- beta-Si3N4, complex of substitutional Al on the Si site and substitutional C on the Si site, charge 0, spin 1/2, about C1 symmetry, nucleus: N with 3 Si at 1.74 to 1.75 Å, 2.82 Å from the atom with the most spin: HSE06 smallest-magnitude principal value of the ¹⁴N hyperfine tensor 1.96 MHz, intermediate-magnitude principal value of the ¹⁴N hyperfine tensor 1.97 MHz, principal ¹⁴N hyperfine coupling constant of largest magnitude 11.2 MHz, core contribution to A_iso(¹⁴N) -2.86 MHz